{"formula": "InGaZnO4 (amorphous, low density, 4.75 g/cm³)", "case": "In atom (with a share of the trapped electrons; neighbours O at 2.02, 2.20 and 2.24 Å; nearest metal In at 2.77 Å; 2.14 Å from the defect) at an O vacancy holding one H (charge -1; as H on metal; the missing O was bonded to 2 In and 1 Zn; nearest metals In at 2.1 Å, In at 2.1 Å, Zn at 2.2 Å, Zn at 2.7 Å and Zn at 3.6 Å)", "xc": "HSE06 ΔSCF on r2SCAN geometries", "remark": "not checked against measurements; a learned potential made the glass; metals trap two of the electrons, and in HSE06 such forms are almost never as stable as charge +1; without the cell's charged background, about 0.2 eV higher per unit of positive charge", "indium 3d core-level binding energy minus its mean value in the film without defects [eV]": -0.01}
{"formula": "the reaction CFCOH* → CFCO* + H* on Ru(0001)", "xc": "optB88-vdW//rev-vdW-DF2", "remark": "the same calculation in rev-vdW-DF2 missed its lab check", "forward activation barrier from the adsorbed reactant [eV]": 1.20, "ETS − E(gas-phase reactant) [eV]": -3.15}